Lu2Ti6O15 (Cmmm)
functional: HSE
net spin moment: 0.00 Bohr magnetons per atom

monoclinic SrGe (strontium germanide) (#14)
functional: HSE
calculated energy gap: 0.61 eV

YTaN2 (Pnma), interstitial H
functional: r²SCAN
H–host binding energy for a single guest atom: -0.14 eV
excess volume of the cell with one added H atom over the pristine cell: 2.2 Å³
change in total magnetization of the cell upon insertion of one H atom: 0.00 μ_B

hexagonal Co2SbTe (#187)
functional: r2SCAN+rVV10
net spin moment: 0.67 Bohr magnetons per atom

La15Pt44B16 (I4/mmm), (001) surface
functional: r²SCAN
surface energy: 1.27 J m⁻²

Cu2TiAl (Fm-3m)
functional: r²SCAN
E_form: -0.34 eV/atom

triclinic Sr2La2Mg2TaSbO12 (#1)
functional: HSE
calculated smallest direct gap: 6.16 eV
density: 6.53 g cm⁻³
energy above the convex hull of competing phases: 0 meV/atom

orthorhombic intermetallic Mn2Pt5Cu (#65)
functional: r²SCAN
density: 16.40 g cm⁻³
energy above the convex hull of competing phases: 15 meV/atom
cohesive energy per atom: 5.33 eV/atom
total DOS at the Fermi energy: 0.58 per eV per atom

hexagonal CsSc21B24Sb6N6 (#189)
functional: r²SCAN
net spin moment: 0.00 Bohr magnetons per atom

trigonal RbHf6N7 (rubidium hafnium nitride) (#156)
functional: r²SCAN
elongation of the Wulff polyhedron: 1
flatness of the minimum-surface-energy crystal shape: 4.32
fractional area of the dominant set of symmetry-equivalent faces on the Wulff polyhedron: 70 %
Wulff-averaged surface energy: 0.87 J m⁻²
energy of formation of a 5 nm nanocrystal: -1.617 eV/atom
sphericity of the equilibrium crystal shape: 0.64

monoclinic BiCuMo3O12 (bismuth copper molybdenum oxide) (#14)
functional: HSE
calculated smallest direct gap: 1.73 eV

tetragonal ordered Na0.5Li0.5La3Co2ZnB2 (#99)
functional: r2SCAN+rVV10
remark: the magnetic order is undecided
net spin moment: 0.02 Bohr magnetons per atom